Calculated properties

thermal ALD of TiSi2 on Si-terminated C49-TiSi2(021) (axes a < c < b) from Ti(CH3CH(CH3)O)4, then SiCl4, then H2, doses: 10 Pa for 2 s then 100 Pa for 10 s then 100 Pa for 10 s, with 5 s purges; a mean-field microkinetic model on RPBE//rev-vdW-DF2 (worse than guessing on published processes) (remark: this model missed its lab check; growth from the precursor alone may be false; the model has no sink for the precursor's carbon, so any that stays limits growth; no growth of TiSi2; that may be false, as this functional puts deposition too far uphill); net Si loading per cycle at T = 100 °C 0.00 atoms/nm²; net Ti loading per cycle at T = 100 °C 0.00 atoms/nm²; net Si loading per cycle at T = 200 °C 0.00 atoms/nm²; net Ti loading per cycle at T = 200 °C 0.00 atoms/nm²; net Si loading per cycle at T = 300 °C 0.00 atoms/nm²; net Ti loading per cycle at T = 300 °C 0.00 atoms/nm²